First-principles data

According to r2SCAN+rVV10 on r2SCAN geometries, one impact of a neutral 15 eV Ar atom on free monolayer of h-BN (incident along the normal, on a line that passes 0.71 Å from B at the top and 0.73 Å from N at the top, slab at 0 K, at the moment of the greatest force on the projectile) (remark: not checked against measurements; one trajectory, not a mean) has a potential energy (relative to the slab at rest and the projectile far away) of 7.22 eV.
According to r2SCAN, one impact of a neutral 25 eV Ar atom on Cl-terminated Si(111) (one Cl per surface Si atom) (normal incidence, aimed 0.1 Å from the highest Si atom, on a line passing 0.10 Å from an Cl 2.1 Å above the top and 0.10 Å from an Si at the top, slab at 0 K, at the moment of greatest force on the projectile) (remark: not checked against measurements; one trajectory, not a mean) has a potential energy (relative to the slab at rest and the projectile far away) of 13.63 eV.
According to r2SCAN, one impact of a neutral 25 eV Ar atom on bare (0001) surface of α-quartz SiO2, closed by siloxane bridges (impacting along the normal, in-plane distances 1.66 Å from the uppermost O and 1.59 Å from an O 0.2 Å below the top, at 0 K, when the force on the projectile peaks) (remark: not checked against measurements; one trajectory, not a mean) has a potential energy (relative to the slab at rest and the projectile far away) of 7.48 eV.